Simulation summary

Compound  Symmetry  Functional  Atomic volume [Å3/atom]
ordered CuGa₀.₅Al₀.₅O₂  #82  HSE06  11.5